TaNb2Ru3Ni3Cu3 (P-1) by DFT-r2SCAN -> density 10.87 g/cm³, mean distance to the nearest neighbour 2.573 Å, lattice constant a 5.157 Å, lattice constant b 5.310 Å, lattice constant c 6.512 Å, mean distance from Nb to its 12 nearest neighbours 2.659 Å
AgCuSb (F-43m), -4.5% biaxial strain in the (001) plane by DFT-r2SCAN -> density 8.547 g/cm³, mean distance to the nearest neighbour 2.652 Å, shortest distance from Sb to its first shell of neighbours 2.652 Å, longest distance from Sb to its first shell of neighbours 2.652 Å, strain normal to the (001) plane 6.962 %
Ba2Sr2Li3AgAs4 (Imm2) by DFT-PBEsol -> density 4.892 g/cm³, mean distance to the nearest neighbour 2.827 Å, lattice constant a 4.521 Å, lattice constant b 16.89 Å, lattice constant c 7.808 Å, mean distance from Ba to its 12 nearest neighbours 3.369 Å
Ca2RuH6 (Fm-3m) by DFT-r2SCAN -> density 3.354 g/cm³, mean distance to the nearest neighbour 1.890 Å, lattice constant a 7.185 Å, mean distance from Ca to its 12 nearest neighbours 2.542 Å [observed: density 3.32 g/cm³ (fluorite-type metal lattice), a = 7.24 Å (fluorite-type metal lattice, X-ray powder diffraction)]
CoIrSi4 (R-3m) by DFT-r2SCAN -> density 7.277 g/cm³, mean distance to the nearest neighbour 2.312 Å, lattice constant a 3.854 Å, lattice constant c 19.35 Å, mean distance from the Ir site to its 8 nearest neighbours 2.445 Å
Cu2AgAlS4 (I-42m) by DFT-PBEsol -> density 4.327 g/cm³, mean distance to the nearest neighbour 2.278 Å, lattice constant a 5.365 Å, lattice constant c 10.40 Å, mean distance from the Cu site to its 4 nearest neighbours 2.253 Å
HfV2Al4 (I4/mmm) by DFT-r2SCAN -> density 5.926 g/cm³, mean distance to the nearest neighbour 2.595 Å, lattice constant a 6.538 Å, lattice constant c 5.091 Å, mean distance from the Al site to its 9 nearest neighbours 2.683 Å
CsLiCdSe2 (I-4m2) by DFT-r2SCAN -> density 4.726 g/cm³, mean distance to the nearest neighbour 2.900 Å, lattice constant a 4.407 Å, lattice constant c 14.84 Å, mean distance from the Se site to its 4 nearest neighbours 2.672 Å
HfPtNiAl (F-43m) by DFT-r2SCAN -> density 12.50 g/cm³, mean distance to the nearest neighbour 2.706 Å, lattice constant a 6.250 Å, mean distance from the Pt site to its 8 nearest neighbours 2.706 Å
WSiGe (P3212) by DFT-r2SCAN -> density 11.11 g/cm³, mean distance to the nearest neighbour 2.606 Å, lattice constant a 4.689 Å, lattice constant c 6.700 Å, mean distance from the W site to its 10 nearest neighbours 2.670 Å
YAu3B2 (P6/mmm) by DFT-r2SCAN -> density 12.53 g/cm³, mean distance to the nearest neighbour 2.483 Å, lattice constant a 5.731 Å, lattice constant c 3.269 Å, mean distance from the Au site to its 4 nearest neighbours 2.325 Å
SrCa2S3 (P-3m1) by DFT-r2SCAN -> density 2.975 g/cm³, mean distance to the nearest neighbour 2.889 Å, lattice constant a 4.109 Å, lattice constant c 10.07 Å, mean distance from the S site to its 6 nearest neighbours 2.907 Å
MgYIr4 (F-43m) by DFT-r2SCAN -> density 14.25 g/cm³, mean distance to the nearest neighbour 2.775 Å, lattice constant a 7.435 Å, mean distance from the Mg site to its 16 nearest neighbours 3.116 Å
BeHg2ZnS4 (P3m1) by DFT-r2SCAN -> density 5.911 g/cm³, mean distance to the nearest neighbour 2.310 Å, lattice constant a 3.856 Å, lattice constant c 13.18 Å, mean distance from the Be site to its 4 nearest neighbours 2.252 Å
ordered AlP0.8Sb0.2 (Cm) by DFT-HSE06 -> density 2.869 g/cm³, mean distance to the nearest neighbour 2.396 Å, lattice constant a 13.14 Å, lattice constant b 3.965 Å, lattice constant c 9.716 Å, β of the conventional cell 119.5 °
CuSn5 (Cmmm) by DFT-PBEsol -> density 7.697 g/cm³, mean distance to the nearest neighbour 2.960 Å, lattice constant a 5.381 Å, lattice constant b 15.83 Å, lattice constant c 3.329 Å, mean distance from the Cu site to its 12 nearest neighbours 3.168 Å
magnesium aluminum oxide spinel (Fd-3m) by DFT-r2SCAN -> density 3.577 g/cm³, mean distance to the nearest neighbour 1.921 Å, lattice constant a 8.084 Å, mean distance from Mg to its 4 nearest neighbours 1.940 Å [observed: density 3.583 g/cm³ (spinel, 299 K, X-ray diffraction), a = 8.086 Å (spinel)]
Hf2TiFe6Sn3 (Immm) by DFT-r2SCAN -> density 10.66 g/cm³, mean distance to the nearest neighbour 2.618 Å, lattice constant a 4.317 Å, lattice constant b 6.108 Å, lattice constant c 12.95 Å, mean distance from Ti to its 8 nearest neighbours 2.612 Å
calcium thioaluminate (CaAl2S4) (I422) by DFT-HSE06 -> density 2.394 g/cm³, mean distance to the nearest neighbour 2.372 Å, lattice constant a 7.239 Å, lattice constant c 5.883 Å, mean distance from the Ca site to its 8 nearest neighbours 3.072 Å
Hf2W3CN4 (P3m1) by DFT-r2SCAN -> density 14.98 g/cm³, mean distance to the nearest neighbour 2.194 Å, lattice constant a 2.947 Å, lattice constant c 14.39 Å, mean distance from the Hf site to its 6 nearest neighbours 2.290 Å
BaInGe (Pnma) by DFT-r2SCAN -> density 5.932 g/cm³, mean distance to the nearest neighbour 2.990 Å, lattice constant a 7.859 Å, lattice constant b 4.519 Å, lattice constant c 10.24 Å
BaCuAgO2 (C2/c) by DFT-HSE06 -> density 6.391 g/cm³, mean distance to the nearest neighbour 2.031 Å, lattice constant a 8.279 Å, lattice constant b 8.257 Å, lattice constant c 6.482 Å, β of the conventional cell 126.9 °
magnesium telluride (MgTe) (P42/mnm) by DFT-HSE06 -> density 3.586 g/cm³, mean distance to the nearest neighbour 2.779 Å, lattice constant a 7.800 Å, lattice constant c 4.625 Å, mean distance from the Te site to its 4 nearest neighbours 2.797 Å [observed: MgTe (wurtzite, P63mc): density 3.85 g/cm³]
Pb4HgSe3Te2 (R3m) by DFT-HSE06 -> density 8.327 g/cm³, mean distance to the nearest neighbour 3.006 Å, lattice constant a 4.406 Å, lattice constant c 54.14 Å, mean distance from the Hg site to its 6 nearest neighbours 2.967 Å